Computed values

Formula; Space group; System; Method; Remark; Result
Hf₂Ni₃Cu₃; R32; same cell size and shape as Ti₂Ni₃Cu₃; AM05; -; theoretical E_g 0.00 eV
LuOF; R-3m; -; DD-RSH-CAM; -; theoretical smallest direct gap 8.930 eV
Mg₃Y₃PtAuAl; P6̄; -; MACE-MPA-0 (machine-learned potential); without LO-TO splitting; highest phonon wavenumber at q = 0 (without LO–TO splitting) 252 cm^-1
Co₈Rh₃; C2/m; -; BEEF-vdW; -; "DOS near E_F (about ±0.4 eV) 1.299 states/eV per atom; spin polarization near E_F -40.55 %; largest local spin magnetic moment μ_spin 1.759 μB"
GaAl₅As₄Sb₂; P3m1; +5.4% shear deformation between [0001] and [11̄00]; MS0; doubtful: the cell may not be fully relaxed; "E_strain 8.478 meV/atom; tangential stress 1.715 GPa"
H₄NiO₂F₂; C2/m; -; LDA+U; -; net magnetization 0.22 Bohr magnetons per atom
Sr3Y2Cu2O5Se2; I4/mmm; on the lattice of Sr3Sc2Cu2O5Se2; PBEsol; -; CBM effective mass 0.26 m_0
Cd₂GeSe₄; P1; -; LDA; doubtful: it includes the strain energy of another functional's geometry; formation enthalpy -0.30 eV/atom
Ti3VRh4; I4/mmm; -; PET-OMat-S (machine-learned potential); -; "elastic modulus C44 63.12 GPa; Poisson's ratio (Hill) 0.362; polycrystalline longitudinal sound velocity 5.533 km/s; transverse acoustic velocity v_T in polycrystalline form 2.572 km/s; θ_D^el 352.1 K"
Ca₅MgIr₂O₁₂; P1; -; PBEsol; -; atomic volume 13.2 Å³/atom
Cs6TaNbTe8; P-43m; -; HSE06; -; "absorption edge at α = 10 μm⁻¹ 2.447 eV; R(589 nm) 21.34 %; index of refraction at 589 nm 2.713; optical extinction coefficient at a wavelength of 589 nm 0.092; index of refraction at 193 nm 1.921; optical extinction coefficient at a wavelength of 193 nm 1.021"
HgCrF₆; R3̄; -; PBEsol; -; "DOS near E_F (about ±0.2 eV) 0.809 states/eV per atom; spin polarization near E_F 100 %; largest local spin magnetic moment μ_spin 1.899 μB"
ReNi₄; I4/m; -; LDA; -; atomic volume 10.8 Å³/atom
BeAs₂; C2/c; +1.6% (001) biaxial strain; HSE06; -; "largest As–ligand distance in the first coordination shell 2.444 Å; strain perpendicular to the (001) plane -1.152 %"
MgZn₅Se₂Te₄; P3m1; -1.2% (0001) biaxial strain; HSE06; -; CBM effective mass 0.15 m_0
Cd₂MgWO₆; P2₁/c; same cell size and shape as Ca₂MgWO₆; HSE06; -; "absorption edge at α = 10 μm⁻¹ 4.380 eV; R(589 nm) 15.00 %; index of refraction at 589 nm 2.264; optical extinction coefficient at a wavelength of 589 nm 0.000; index of refraction at 193 nm 1.528; optical extinction coefficient at a wavelength of 193 nm 1.151"